Computed values

Bi2Se3 (Pnma) (+2% biaxial strain in the (100) plane) was studied in GFN1-xTB (tight binding), where its strain energy equals 6.777 meV/atom and its mean in-plane stress σ$_{∥}$ (positive = tensile) equals 2.099 GPa.